Computed values

* monoclinic FeNiO2 (C2/m), under biaxial strain of +1% in the (100) plane: PBE longest O bond length in the first coordination shell 2.159 Å, lattice strain Δd/d0 of the (100) planes -1.235 %
* CsHSO4 (P21/c), -0.5% biaxial strain in the (100) plane: PBE longest O bond length in the first coordination shell 1.549 Å, lattice strain Δd/d0 of the (100) planes 0.481 %
* GaAlO3 (Cm), +2% biaxial strain in the (100) plane: PBE longest O bond length in the first coordination shell 2.153 Å, lattice strain Δd/d0 of the (100) planes -2.199 %
* orthorhombic VNbO4 (Cmmm), uniaxially strained by -4.5% along [100]: PBEsol longest O bond length in the first coordination shell 2.016 Å, mean transverse normal strain 1.195 %
* orthorhombic Mg2PtO4 (Imma), uniaxially strained by -0.75% along [001]: LDA longest O bond length in the first coordination shell 2.088 Å, mean transverse normal strain 0.265 %
* MgHf2O5 (Cmcm): PBEsol longest O bond length in the first coordination shell 2.263 Å
* ScAlO3 (C2/m), -1.5% uniaxial strain along [100]: PBEsol longest O bond length in the first coordination shell 1.794 Å, mean transverse normal strain 0.386 %
* orthorhombic CdCoO2 (Pmmm): PBE longest O bond length in the first coordination shell 2.293 Å